First-principles data

1. interstitial hydrogen in amorphous indium gallium zinc oxide (In:Ga:Zn = 4:1:1), mean over samples, Fermi level at the conduction band minimum, against ½H2: HSE06 hybrid DFT (remark: a learned potential made the glass; the activation energy is too high, to judge by measurements) formation energy of the most stable site plus percolation barrier for migration, charge +1 -0.09 eV
2. interstitial H in amorphous In-Sn oxide (In:Sn = 9:1), mean over samples, Fermi level at the conduction band minimum, against ½H2: HSE06 hybrid DFT (remark: a learned potential made the glass; the activation energy is too high, to judge by measurements on In-Ga-Zn oxides) formation energy of the most stable site plus percolation barrier for migration, charge +1 -0.37 eV
3. interstitial hydrogen in amorphous indium gallium magnesium oxide (In:Ga:Mg = 1:1:1), 154-atom sample no. 1, Fermi level at the conduction band minimum, against ½H2: HSE06 hybrid DFT (remark: a learned potential made the glass; the activation energy is too high, to judge by measurements on In-Ga-Zn oxides; corrected for the glass's own relaxation) formation energy of the most stable site plus percolation barrier for migration, charge +1 0.68 eV
4. interstitial H in amorphous Sn-Zn oxide (Sn:Zn = 1:2), 154-atom sample no. 1, Fermi level at the conduction band minimum, against ½H2: HSE06 (relaxed in HSE06) (remark: a learned potential made the glass; the activation energy is too high, to judge by measurements on In-Ga-Zn oxides) formation energy of the most stable site plus percolation barrier for migration, charge +1 0.14 eV
5. interstitial H in amorphous In-Mg oxide (In:Mg = 5:1), 145-atom sample no. 3, Fermi level at the conduction band minimum, against ½H2: r2SCAN meta-GGA (remark: a learned potential made the glass; the activation energy is too high, to judge by measurements on In-Ga-Zn oxides) formation energy of the most stable site plus percolation barrier for migration, charge +1 -0.18 eV
6. interstitial H in amorphous Sn-Zn oxide (Sn:Zn = 1:1), mean over samples, Fermi level at the conduction band minimum, against ½H2: HISS (remark: a learned potential made the glass; the activation energy is too high, to judge by measurements on In-Ga-Zn oxides) formation energy of the most stable site plus percolation barrier for migration, charge +1 0.44 eV
7. H at an interstitial site in amorphous In-Zn oxide (In:Zn = 1:2 at. ratio), 156-atom sample no. 6, Fermi level at the conduction band minimum, against ½H2: HISS (remark: a learned potential made the glass; the activation energy is too high, to judge by measurements) formation energy of the most stable site plus percolation barrier for migration, charge +1 0.46 eV
8. interstitial hydrogen in amorphous indium tin zinc oxide (In:Sn:Zn = 1:1:1), 150-atom sample no. 5, Fermi level at the conduction band minimum, against ½H2: HSE06 (relaxed in HSE06) (remark: a learned potential made the glass; the activation energy is too high, to judge by measurements on In-Ga-Zn oxides) formation energy of the most stable site plus percolation barrier for migration, charge +1 0.03 eV
9. interstitial hydrogen in amorphous indium hafnium zinc oxide (In:Hf:Zn = 3:1:2), 145-atom sample no. 5, Fermi level at the conduction band minimum, against ½H2: r2SCAN meta-GGA (remark: a learned potential made the glass; the activation energy is too high, to judge by measurements on In-Ga-Zn oxides) formation energy of the most stable site plus percolation barrier for migration, charge +1 0.40 eV
10. interstitial hydrogen in amorphous indium gallium zinc oxide (In:Ga:Zn = 2:1:2), 161-atom sample no. 5, Fermi level at the conduction band minimum, against ½H2: r2SCAN meta-GGA (remark: a learned potential made the glass; the activation energy is too high, to judge by measurements) formation energy of the most stable site plus percolation barrier for migration, charge +1 -0.16 eV
11. hydrogen interstitial in a-SnO$_2$, 156-atom sample no. 6, Fermi level at the conduction band minimum, against ½H2: HSE06 hybrid DFT (remark: a learned potential made the glass; the activation energy is too high, to judge by measurements on In-Ga-Zn oxides) formation energy of the most stable site plus percolation barrier for migration, charge +1 -0.55 eV
12. interstitial H in amorphous In-Ga oxide (In:Ga = 1:2), 180-atom sample no. 8, Fermi level at the conduction band minimum, against ½H2: r2SCAN meta-GGA (remark: a learned potential made the glass; the activation energy is too high, to judge by measurements) formation energy of the most stable site plus percolation barrier for migration, charge +1 0.37 eV
13. interstitial H in amorphous Ga-Zn oxide (Ga:Zn = 1:1), 162-atom sample no. 4, Fermi level at the conduction band minimum, against ½H2: r2SCAN meta-GGA (remark: a learned potential made the glass; the activation energy is too high, to judge by measurements) formation energy of the most stable site plus percolation barrier for migration, charge +1 0.50 eV
14. interstitial H in amorphous In-Ga-Zn oxide (In:Ga:Zn = 1:4:1), 174-atom sample no. 8, Fermi level at the conduction band minimum, against ½H2: HSE06 (relaxed in HSE06) (remark: a learned potential made the glass; the activation energy is too high, to judge by measurements) formation energy of the most stable site plus percolation barrier for migration, charge +1 0.82 eV